First-principles data

CaAg2Se2 [P-3m1] by PET-OMAD-S+D3(BJ) (machine-learned potential) → C44 25.62 GPa, ν<sub>H</sub> 0.344, polycrystalline longitudinal sound velocity 3.861 km s⁻¹, aggregate shear-wave velocity V<sub>S</sub> 1.882 km s⁻¹, elastic Debye temperature θ<sub>D</sub> 227.8 K